Ba2RhAu [R3m] by SCAN → calculated bandgap energy 0.00 eV